First-principles data

rev-vdW-DF2 gives CH2C(O)CC(C)O(ads) on Mo(110) a smallest bond length between C of the adsorbate and Mo of the surface of 2.06 Å, a smallest bond length between O of the adsorbate and Mo of the surface of 2.13 Å, a longest carbon-carbon bond length in the adsorbate of 1.45 Å, a longest C-O bond length in the adsorbate of 1.41 Å and a carbon–hydrogen bond length in the adsorbate of 1.10 Å.